Simulation summary

## an isolated pair of neutral K and Nb atoms, lowest electronic state found, classical scattering by the repulsive part of the potential, K striking Nb at rest, by laboratory energy
scalar-relativistic r2SCAN results
remark: not checked against measurements
nuclear stopping cross section (at 142 eV): 247 eV Å²
nuclear stopping cross section (at 426 eV): 443 eV Å²
nuclear stopping cross section (at 1421 eV): 756 eV Å²
nuclear stopping cross section (at 4263 eV): 1090 eV Å²

## isolated Mg⁰–Al⁰ atom pair, lowest-energy electronic solution found, classical scattering integral over the repulsive part of the pair potential, Al impact on Mg at rest, energy as E_lab
scalar-relativistic r2SCAN results
remark: not checked against measurements
nuclear stopping cross section (at 211 eV): 258 eV Å²
nuclear stopping cross section (at 633 eV): 428 eV Å²
nuclear stopping cross section (at 2110 eV): 598 eV Å²
nuclear stopping cross section (at 6330 eV): 709 eV Å²

## isolated Si⁰–Ru⁰ atom pair, lowest-energy electronic solution found, classical scattering integral over the repulsive part of the pair potential, Si impact on Ru at rest, energy as E_lab
scalar-relativistic r2SCAN results
remark: not checked against measurements
nuclear stopping cross section (at 128 eV): 156 eV Å²
nuclear stopping cross section (at 383 eV): 292 eV Å²
nuclear stopping cross section (at 1278 eV): 487 eV Å²
nuclear stopping cross section (at 3834 eV): 702 eV Å²

## isolated Co⁰–Hg⁰ atom pair, lowest-energy electronic solution found, classical scattering integral over the repulsive part of the pair potential, Hg impact on Co at rest, energy as E_lab
scalar-relativistic r2SCAN results
remark: not checked against measurements
nuclear stopping cross section (at 440 eV): 714 eV Å²
nuclear stopping cross section (at 1321 eV): 1350 eV Å²
nuclear stopping cross section (at 4404 eV): 2520 eV Å²
nuclear stopping cross section (at 13211 eV): 4240 eV Å²

## isolated As⁰–Ba⁰ atom pair, lowest-energy electronic solution found, classical scattering integral over the repulsive part of the pair potential, As impact on Ba at rest, energy as E_lab
scalar-relativistic r2SCAN results
remark: not checked against measurements
nuclear stopping cross section (at 155 eV): 373 eV Å²
nuclear stopping cross section (at 464 eV): 685 eV Å²
nuclear stopping cross section (at 1546 eV): 1240 eV Å²
nuclear stopping cross section (at 4637 eV): 1950 eV Å²

## isolated V⁰–La⁰ atom pair, lowest-energy electronic solution found, classical scattering integral over the repulsive part of the pair potential, V impact on La at rest, energy as E_lab
scalar-relativistic r2SCAN results
remark: not checked against measurements
nuclear stopping cross section (at 137 eV): 231 eV Å²
nuclear stopping cross section (at 410 eV): 439 eV Å²
nuclear stopping cross section (at 1367 eV): 788 eV Å²
nuclear stopping cross section (at 4100 eV): 1240 eV Å²

## isolated F⁰–W⁰ atom pair, lowest-energy electronic solution found, classical scattering integral over the repulsive part of the pair potential, W impact on F at rest, energy as E_lab
scalar-relativistic r2SCAN results
remark: not checked against measurements
nuclear stopping cross section (at 1068 eV): 527 eV Å²
nuclear stopping cross section (at 3203 eV): 987 eV Å²
nuclear stopping cross section (at 10677 eV): 1760 eV Å²
nuclear stopping cross section (at 32030 eV): 2610 eV Å²

## pair of neutral Na atoms in vacuum, lowest electronic state found, classical scattering by the repulsive part of the potential, Na striking Na at rest, by laboratory energy
scalar-relativistic r2SCAN results
remark: not checked against measurements
nuclear stopping cross section (at 200 eV): 230 eV Å²
nuclear stopping cross section (at 600 eV): 350 eV Å²
nuclear stopping cross section (at 2000 eV): 467 eV Å²
nuclear stopping cross section (at 6000 eV): 558 eV Å²